DFT results

[RPBE//rev-vdW-DF2] surface reaction CH2C(N)CHO(ads) + O(ads) → CH2C(N)CO(ads) + OH(ads) on Cu(111): activation barrier from the separately adsorbed reactants = 1.41 eV
[DFT-LDA] ZB GaN containing 33.3% zinc and 16.7% tantalum (cation basis), σ = 0, single SQS configuration, Ga24Zn16Ta8N48 (remark: not checked against measurements): lattice constant a = 4.536 Å
[DD-PBE0 on HSE06 geometries] quartz (silica) in P3221, no. 154, C_Si–Vac_O complex, charge -1, spin 1/2, about C1 symmetry, nucleus: Si with 3 O at 1.61 to 1.65 Å and 1 C at 1.87 Å, 1.87 Å from the atom with the most spin (remark: the isotropic part lacks core polarization): isotropic ²⁹Si hyperfine coupling a = 77.6 MHz, axial ²⁹Si hyperfine coupling b (A∥ = a + 2b) = -5.47 MHz
[DD-PBE0 on HSE06 geometries] 4H-silicon carbide, Cl_C–H_i complex, 4H polytype, charge -1, spin 1/2, on the hexagonal site of C, about C1 symmetry, nucleus: Si with 4 C at 1.88 to 1.89 Å, 2.65 Å from the atom with the most spin: net spin on the atom (in its Voronoi cell) = 0.055 electrons
[scalar-relativistic Hartree-Fock] free pair of neutral krypton and tantalum atoms, lowest state found, referenced to the free atoms (remark: not checked against measurements; lacks spin-orbit coupling, which matters here): interaction energy (3 Å apart) = 0.442 eV, interaction energy (3.25 Å apart) = 0.312 eV, interaction energy (3.5 Å apart) = 0.199 eV
[rev-vdW-DF2] Fe_5 cluster supported on a MoS2 monolayer, lowest-energy isomer identified, without surface reaction (remark: the same calculation in r2SCAN+rVV10 missed its lab check; rests on an intact structure that is metastable against reacting with the surface): binding energy per atom against isolated adatoms (positive if bound) = 0.85 eV, energy to detach one atom as an isolated adatom = 1.15 eV, energy per atom relative to the bulk metal = 1.90 eV, binding energy per atom against free atoms (positive if bound) = 3.13 eV, energy to split into adsorbed clusters of 3 and 2 atoms = 2.26 eV
[HSE06 hybrid DFT] cubic yttria, Ag_i defect (remark: a lower state may be missing; the carriers may be the host's own; this method missed its lab check on levels): zero phonon line (electron capture at charge +2) = 4.79 eV, relaxation energy (electron capture at charge +2) = 1.19 eV, mean phonon energy (electron capture at charge +2) = 60 meV, lower bound on the Huang Rhys factor (electron capture at charge +2) = 19.7, classical barrier to nonradiative capture (electron capture at charge +2) = 2.71 eV, emission peak if radiative (electron capture at charge +2) = 3.60 eV
[ωB97M-V//ωB97X-D3(BJ)] gas-phase oxidative addition MoCp2 + SiH4 → MoH(SiH3)Cp2 (remark: this method missed its lab check on activation energies; part of the path wasn't followed, so the barrier may be higher): transition-state enthalpy at 298 K (relative to the separated reactants, triplet path) = 46.1 kJ/mol